With r²SCAN+rVV10, we obtain for non-polar orthorhombic (Pbcn) HfO2 with Si on 6.25% of the cation sites, with the dopants filling adjacent cation planes in turn, normal to the polar phase's b axis (Hf30Si2O64 cell at its equilibrium lattice parameters) a mean net Bader charge of Si of 3.31 e, a mean net Bader charge of Hf of 2.74 e and a mean net Bader charge of O of -1.39 e. Calculations on Ti2 cluster adsorbed on monolayer WS2 (putative global minimum, unreacted with the surface) with HSE06+D3(BJ)//r²SCAN+rVV10 (remark: the same calculation in r2SCAN+rVV10 missed its lab check; rests on an intact structure that is metastable against reacting with the surface) yield an energy released per atom when isolated adatoms aggregate into the cluster (positive if exothermic) of 0.54 eV, a detachment energy of one atom to an isolated adatom of 1.07 eV and an Eb = (E_slab + n E_atom − E_cluster/slab)/n of 2.38 eV. Calculations on a surface Zr atom (bonded to 6 O, and to B of the adsorbate; 1.5 Å below the adsorbate-free surface's top heavy atom) beside reacted B2H6 (rearranged) on hydroxylated (-111) face of monoclinic-phase ZrO2 bearing 4.5 bridging OH groups per square nanometer (at a coverage of 0.75/nm²) with r²SCAN ΔSCF on r²SCAN+rVV10 geometries (remark: its lab check passed, but had no case like this; its calibration, in a metal, may not carry over; other products may be lower; less sure for a transition metal in a compound) yield a BE(Zr 3d5/2) relative to E_vac of the surface prior to adsorption (single-line experimental calibration) of 186.39 eV. With optB88-vdW//rev-vdW-DF2, we obtain for CCN* → C2* + N* on Ru(10-15) (remark: the same calculation in rev-vdW-DF2 missed its lab check) an activation barrier relative to the adsorbed reactant of 1.50 eV.